PtZnAg2 [P-6m2] | DFT-LDA | volume: 15.0 Å³ per atom
hexagonal barium monoaluminate [P6₃22, #182], [1-100], [0001] shear strain component = +5.4% | DD-PBE0 | theoretical band gap: 7.42 eV; vs observed: unstrained BaAl2O4 (P63): band gap = 5.8 eV (approximate)
hexagonal CuInY [P6₃/mmc, #194] | OFR2 | density of states within about 0.2 eV of the Fermi level: 0.588 states/eV per atom
YSc2GaO [P4/mmm] | SevenNet-l3i5 (machine-learned potential) | elastic constant C44: 37.85 GPa | Poisson's ratio (Hill average): 0.345 | longitudinal speed of sound in a polycrystal: 6.085 km/s | transverse speed of sound in a polycrystal: 2.962 km/s | elastic Debye temperature: 374.6 K
NbAg4 [I4/m] | r2SCAN meta-GGA | volume: 17.3 Å³ per atom
tetragonal As₂In₃P [I-4m2, #119] | PET-OMAD-S (machine-learned potential) | volume: 27.3 Å³ per atom
NiAs-type IrSn [P63/mmc], at 3 GPa | DFT (PBEsol) | density of states within about 0.2 eV of the Fermi level: 0.379 states/eV per atom | mean Fermi velocity: 8.015 10⁵ m/s
hexagonal BaRbSb [P6₃/mmc, #194] | r2SCAN meta-GGA | formation energy: -1.00 eV per atom
orthorhombic InNiSn [Imma, #74] | DFT (PBEsol) | bulk modulus: 86 GPa
cubic AlIrNbNi [F-43m, #216] | r2SCAN meta-GGA | density: 10.75 g/cm³ | mean distance to the nearest neighbour: 2.650 Å | lattice constant a: 6.119 Å | mean distance from the Ni site to its 8 nearest neighbours: 2.650 Å
cubic calcium metasilicate perovskite [Pm-3m, #221] | r2SCAN+D3(BJ)-ATM | theoretical band gap: 5.00 eV
orthorhombic In₂Te [Cmcm, #63] | vdW-DF-cx | volume: 30.7 Å³ per atom